Calculated properties

harmonic transition-state theory on r2SCAN+rVV10//rev-vdW-DF2 gives the decomposition step of surface-bound cyclic CH(O)CHCHCHCHCH to cyclic CCHCH(O)CHCHCH plus adsorbed H on W(110) (remark: the same calculation in rev-vdW-DF2 missed its lab check on barriers) a log10(k_1/s⁻¹), forward step, T = 200 °C of 7.7, a log10(k_1/s⁻¹), forward step, T = 300 °C of 8.6, a log10(k_1/s⁻¹), forward step, T = 400 °C of 9.3 and a log10 of the reverse reaction rate per site in s⁻¹ at unit coverages and 300 °C of 2.0. GGA-PBEsol predicts that the band of the Si-O stretch of OH bonded to Si and Sn (one mode per cell) at the reacting site after the step Sn-O-H* + HfCl4 → Sn-O-HfCl3* + HCl (earlier: SnCl4 binds at O-H and loses Cl as HCl, then H2O replaces the grafted group's Cl with OH, releasing HCl (three times)) on OH-terminated α-cristobalite SiO2(101) with 4.9 single Si-OH groups per nm² (cell covering 1.6 square nanometres) (remark: the product may have lower forms) has an average bond length for the stretching mode of 1.696 Å. B3LYP-D4/C-PCM gives the aqueous Si(SiH3)3–Cl + H3O⁺ acid hydrolysis reaction (Si–Cl cleavage, cluster model of Si following a halogen etch) (4 additional explicit water molecules, 1 M etchant, associative mechanism) (remark: this method missed its lab check; probably too high, as the hydronium must stay beside the bond) a free energy difference at 25 °C between the two points that fix the ωB97M-V barrier (upper minus lower) of 65.8 kJ/mol. r2SCAN on HSE06 geometries predicts that the Cr_{Ti} defect in anatase TiO2 (space group #141) (charge 0, spin 1, about C2v symmetry, nucleus: Cr with 6 O at 1.77 to 2.06 Å, part of the defect and with the most spin) has a net spin within the atom's Voronoi cell of 1.943 electrons. r2SCAN+rVV10 gives a gain peak (mostly the up-and-down vibration of H bonded to three Mo) in the infrared difference spectrum (after less before, reacting groups only, field normal to the surface, 20 cm-1 line width) of the step H2O → OH* + H* (H2O dissociates at a bond to H) on Mo(110) with 0.5 ML O in threefold hollows, (2×1) (cell covering 1.1 square nanometres) (remark: such values missed their lab check in r2SCAN+rVV10; the product may have lower forms) a harmonic vibrational wavenumber ν̃ of 1394 1/cm. rev-vdW-DF2//r2SCAN+rVV10 gives the reaction O-H* + GeCl4 → O-GeCl3* + HCl (first ligand exchange) on α-Al2O3(0001) bearing 15.3 bridging OH per nm² (hydroxylated) (calculated in a cell of 1.37 square nanometers) (remark: not checked against measurements) a binding energy of the reactant to the surface (negative if bound) of -0.45 eV, an E(separated products) − E(separated reactants) of 0.16 eV and a net energy change from isolated reactants to isolated products at the most favorable site examined of -0.19 eV. RPBE//rev-vdW-DF2 predicts that SiH2Cl2 adsorbed on Si-terminated C54-TiSi2(111) precovered with 3.9 (Cp) per nm² (1.82 nm² cell) (remark: the same calculation in rev-vdW-DF2 missed its lab check on clean surfaces; the layer has a lower arrangement that the search missed) has an adsorption energy E_ads (negative = bound) of 0.21 eV. rev-vdW-DF2 gives an ordered monolayer of the amine C10H6F17N (R-NH2 → RNH2*, R = 1H,1H,2H,2H-perfluorodecyl) on bare monoclinic ZrO2(-111) (2.25 molecules per nm², 1 per cell) (remark: this kind of calculation missed its lab check; such changes were mostly too negative) a coating-induced work function change Δφ from the vacuum level shift under flat-band conditions of -0.63 eV. HSE gives the (O_{N} + Ge_{Al}) complex in wurtzite AlN (space group #186) (charge +1, spin 1/2, about Cs symmetry, nucleus: N with 1 Ge at 1.89 Å and 3 Al at 1.90 to 1.93 Å, 1.89 Å from the atom with the most spin, mean of 2 alike) (remark: this charge is never the stable one) a smallest-magnitude principal value of the ¹⁴N hyperfine tensor of 20.0 MHz, a principal component of A(¹⁴N) with the second-largest magnitude of 20.1 MHz, a ¹⁴N hyperfine A-tensor eigenvalue with the largest absolute value of 33.2 MHz and a core spin-polarisation contribution to the ¹⁴N Fermi contact term of -3.79 MHz. PBEsol on r2SCAN geometries gives magnesium interstitial in amorphous Ta4N5 (largest interstitial voids as initial sites, relaxed, arithmetic mean over sites) (remark: the same calculation in r2SCAN missed its lab check; a learned potential made the glass; the glass settled further at some sites; an estimate, as the glass settled further at some sites; other atoms move most in some hops; single hops understate the barrier to diffusion) an E_sol at the saddle point of the easiest hop, referenced to bulk Mg of 0.82 eV. rev-vdW-DF2//r2SCAN+rVV10 gives the removal of one surface atom as CBr2(g) on diamond(100)-(2×1), with one H on each dimer atom, after replacing 4.0 H per nm² by Br (1.01 nm² cell) (remark: not checked against measurements; an upper bound) a removal energy at the easiest site found, with any ligands taken from the surface of 9.77 eV. RPBE//rev-vdW-DF2 predicts that SiHI2 adsorbed on Ru/Si-terminated CsCl-type RuSi(110) precovered with 3.1 PF3 per nm² (0.97 nm² of surface per periodic cell) (remark: the same calculation in rev-vdW-DF2 missed its lab check on clean surfaces) has a ΔE_form with HI, SiH4 and H2 gases as the energy reference of -1.17 eV and a ΔE_ads relative to the clean surface (positive = weaker adsorption) of 0.99 eV. rev-vdW-DF2 gives the reaction Al(N(CH3)2)2(Me-amd)* → Al(N(CH3)2)(Me-amd)* + N(CH3)2* on Al-terminated Ni2Al3(10-11) (Me-amd: N,N'-dimethylacetamidinate) (remark: this method missed its lab check; the barrier may be far too high, as the path may not begin at the reactant's lowest pose) a barrier height from the adsorbed reactant to the transition state of 0.87 eV and an apparent activation energy relative to the gas-phase reactant of -2.33 eV. DD-r2SCAN gives the Ti_{Hf} defect in hafnon (HfSiO4) (total spin moment of 0 μB in the 0 charge state and 1 μB in the -1 charge state) (remark: such barriers missed their lab check, and real ones can be far lower) a hole capture barrier from Marcus theory (initial charge state -1) of 2.50 eV. ωB97X-D3(BJ) predicts that the product complex in the WF5 + GeH3F abstraction channel of the gas-phase WF6 + GeH3 reaction (doublet state) has a W-F bond length (bond that breaks during the reaction) of 2.16 Å, a Mayer bond order (MBO) of the W–F bond cleaved during the reaction of 0.31, a r_Ge–F (bond formed during the reaction) of 1.83 Å and a MBO(Ge–F) for the bond formed during the reaction of 0.63. r2SCAN-D4//ωB97X-D3(BJ) predicts that the reactant complex of the gas-phase ligand exchange TaH2F3 + AlH3 → TaH3F2 + AlH2F (singlet) (remark: not checked against measurements) has a H − H(separated reactants) at 298 K of -143.2 kJ/mol. r2SCAN with a full core hole gives an O atom (neighbours Ga at 1.87 Å (which has 5 O), Ga at 1.95 Å (6 O), Ga at 1.98 Å (5 O), Ga at 2.34 Å (4 O); 3.74 Å from the defect) at an O vacancy (charge 0; the missing O was bonded to 3 Ga; nearest metals Ga at 1.5 Å, Ga at 1.6 Å, Ga at 2.2 Å, Ga at 3.1 Å and Zn at 3.5 Å) in amorphous Ga-Zn oxide (Ga:Zn = 5:1) (remark: such values missed their lab check; a learned potential made the glass) a defect-induced shift of the same atom's O K-edge onset of -0.51 eV and an E_centroid(with defect) − E_centroid(without defect) for the same atom's O K-edge absorption of -0.29 eV. r2SCAN with half a core hole predicts that an O atom (neighbours Ga at 1.86 Å (which has 4 O), Ga at 1.87 Å (4 O), Ga at 2.13 Å (5 O)) in amorphous oxide of In and Ga in the atomic ratio 1:5 (defect-free quenched configuration #3, spectral broadening 1 eV, measured ZnO peak used as the energy calibration standard) (remark: not checked against measurements; a learned potential made the glass) has a σ_peak (O K-edge absorption, 1st of 4 peaks) of 1.05 Mb, a σ_peak (O K-edge, 2nd of 4 peaks) of 0.96 Mb, an absolute height of the 3rd of 4 oxygen K-edge absorption peaks of 0.94 Mb and an O K-edge NEXAFS peak height (absolute cross section, 4th of 4 peaks) of 0.97 Mb. r2SCAN molecular dynamics gives the recoil ejection of MgF3 from the surface of fluorinated MgO(111), with 13.1 bridging F per nm² (single trajectory, E_recoil = 19.11 eV, MgF3 with its bridging ligands kicked collectively along the outward normal, 3 Mg–O + 6 F–Mg bonds to the surface, Mg depth 0.96 Å below the top atom, cell area 0.91 nm², 0 K) an atomic-sphere magnetic moment of the MgF3 group at t = 8.02 fs of 0.00 Bohr magnetons, an atomic-sphere magnetic moment of the MgF3 group at t = 16.02 fs of 0.00 Bohr magnetons, an atomic-sphere magnetic moment of the MgF3 group at t = 25.92 fs of 0.00 Bohr magnetons, an atomic-sphere magnetic moment of the MgF3 group at t = 36.05 fs of 0.00 Bohr magnetons, an atomic-sphere magnetic moment of the MgF3 group at t = 47.77 fs of 0.00 Bohr magnetons and an atomic-sphere magnetic moment of the MgF3 group at t = 61.13 fs of 0.00 Bohr magnetons. r²SCAN predicts that the (V_{Si} + P_{Si}) complex in 4H-SiC (space group #186) (minimum-energy configuration at every charge state) (remark: the spin is unsure; not checked against measurements) has a relaxation volume in charge state 0 of -0.2 Å³, a slope of the defect formation energy versus biaxial strain in the (001) plane (tensile positive) for charge state 0 of 12 meV/%, a rate of change of the formation energy with uniaxial-stress tensile strain along [100], q = 0, lowest value over orientations of 1 meV/% and a highest slope of formation energy vs. tensile strain among defect orientations, uniaxial stress along [100], charge 0 of 7 meV/%. RPBE//rev-vdW-DF2 gives the reaction Rh(MeCp)(chd)* → Rh(cyclo[CH2CHCHCHCHCH])(MeCp)* + H* on Rh(211) precovered with 7.9 O per nm² (1.78 nm² cell, chd: 1,3-cyclohexadiene) (remark: the surface itself rearranges; the layer rearranges into a higher form than its reference, and a lower one may exist; it binds differently on the clean surface; the clean surface's value is doubtful) a coverage-induced shift of the transition-state energy from its clean-surface value, both relative to the gas phase of 3.82 eV. TASK predicts that a P vacancy with added F near the interface of Al2O3 on In-terminated InP(001) (2.0 Å below interface 1 on the InP side, top Al2O3/cation-terminated InP(001) interface) (remark: one site in one model; shallow levels aren't counted; includes a wider rearrangement of the stack; its depth differs with its charge) has a stable defect charge at E_F − E_V = 0, with E_V that of InP of 2 e and a stable defect charge state at E_F = E_C of InP of -2 e. r2SCAN+rVV10 predicts that Hf0.5Zr0.5O2:S in the polar Pca21 orthorhombic phase, 1.56% anion-site substitution (0 GPa, Hf16Zr16O63S quasirandom supercell, single configuration) has an effective coordination number (ECN) of S of 3.3 and an average length of bonds to S of 2.440 Å. DD-PBE0 on HSE06 geometries gives the (O_{N} + Mn_{Ga}) complex in wurtzite GaN (charge 0, spin 5/2, about Cs symmetry, nucleus: Mn with 3 N at 2.05 Å and 1 O at 2.16 Å, part of the defect and with the most spin) (remark: transition-metal guests' couplings missed their lab check; the orbital term is left out, and may be large) a ⁵⁵Mn isotropic hyperfine coupling constant of -94.9 MHz and a uniaxial hyperfine parameter b of manganese-55 (defined by A∥ = a + 2b) of -2.35 MHz. HSE gives a Ru dopant on a Dy site in cubic dysprosium oxide (at the 8a Wyckoff position with 6 O nearest neighbours, average distance 2.28 Å) (remark: less sure for a partly filled d or f shell; the host's gap may be too narrow) an ε(+2/+1) − E_v of 1.85 eV, an E_c − ε(+2/+1) of 3.62 eV, an ε(+1/0) − E_v of 2.90 eV, an E_c − ε(+1/0) of 2.56 eV, an ε(0/−1) − E_v of 3.92 eV and an E_c − ε(0/−1) of 1.55 eV. rev-vdW-DF2 gives the reaction NiCp(NO)(g) → Ni(s) + 5/2 C2H2(g) + NO(g) (remark: this method missed its lab check, putting depositions too far uphill) an electronic energy of reaction of 6.28 eV, a Gibbs free energy change at 200 °C for gaseous reactants and products each at 1 bar of 4.02 eV, a Gibbs free energy change at 300 °C for gaseous reactants and products each at 1 bar of 3.60 eV and a Gibbs free energy change at 400 °C for gaseous reactants and products each at 1 bar of 3.18 eV. RPBE//rev-vdW-DF2 gives the surface step SiH4* + Br* → SiH3* + HBr* on the Si-terminated TaSi2(10-12) surface carrying 7.9 preadsorbed Br per nm² (1.53 nm² of surface per periodic cell) (remark: not checked against measurements; the surface itself rearranges; it may split as it lands; the layer rearranges into a higher form than its reference, and a lower one may exist; an adsorbed state may be short-lived; the layer has a lower arrangement that the search missed; may include a further rebuilding of the surface) a reaction energy E_rxn, non-interacting separate adsorbates of 0.51 eV. rev-vdW-DF2 predicts that an ordered monolayer of the phosphonic acid C4H11O3P (R-PO(OH)2 → RPO3H* + ½ H2, R = butyl) on uncoated θ-TaN(0001) whose outermost layer is Ta (4.48 molecules/nm², 1 per cell) (remark: not checked against measurements; the uncoated surface has a lower, rebuilt form) has a monolayer formation energy per molecule from the uncoated substrate and the vapor (negative values favorable) of -3.37 eV and a monolayer formation energy per unit area from the uncoated surface and the gas (negative if favourable) of -15.1 eV/nm². LC-ωPBE-D3(BJ)/SMD//B3LYP-D4 predicts that Si–N bond cleavage by H3PO4 together with H3O⁺ in the silicon nitride cluster model Si(NHSiH3)2(NH2)-NH2 in aqueous solution (1 M pre-complexed etchant, +3 explicit H2O, associative route) (remark: this method missed its lab check; the change with temperature is unreliable; ωB97M-V's Si-N barriers are far below those from measured etch rates) has a decadic logarithm of the Eyring–Polanyi rate per bond in s⁻¹ at 80 °C with the pre-formed etchant complex at 1 mol dm⁻³ of 8.4 and a decadic logarithm of the Eyring–Polanyi rate per bond in s⁻¹ at 160 °C with the pre-formed etchant complex at 1 mol dm⁻³ of 9.5. LC-ωPBE-D3(BJ)/SMD//B3LYP-D4 predicts that the aqueous cleavage of the Si-N bond of Si(OH)3-NHSi(OH)3 (a cluster model of silicon nitride) by H3PO4 (3 further explicit waters, etchant at 1 mol/L, associative path) (remark: this method missed its lab check) has a G_rel of the 1st intermediate (adduct, T = 25 °C, referenced to separated reactants) of 11.8 kJ/mol, a second-intermediate free energy referenced to the free reactants (adduct, 25 °C) of 14.5 kJ/mol and a G(TS3, Si-N breaking + H transfer) − G(separated reactants) at 25 °C of 27.4 kJ/mol. GGA-PBEsol predicts that diffusion of the pair of substitutional Ni and a vacancy on Si sites along the (114)[1-10] symmetric tilt grain boundary in C11b MoSi2 (remark: not checked against measurements) has a diffusion barrier along [1-10] of 1.74 eV, a diffusion barrier along [22-1] of 4.48 eV and an excess migration barrier over bulk for the easiest direction of 1.30 eV. HSE06 on r2SCAN geometries gives an O atom (bonded to 3 In and 1 Zn; 2.87 Å from the defect) at an O vacancy holding one H (charge -1; as H on metal; the missing O was bonded to 3 In; nearest metals In at 1.8 Å, In at 2.1 Å, In at 2.4 Å, In at 3.4 Å and In at 3.6 Å) in amorphous oxide of In and Zn in the atomic ratio 5:1 (remark: such values missed their lab check; a learned potential made the glass; it may ionize in a larger cell; metals trap two of the electrons, and in HSE06 such forms are almost never as stable as charge +1; the sign means little, as η is near 1) a ¹⁷O quadrupolar coupling constant C_Q of -3.64 MHz.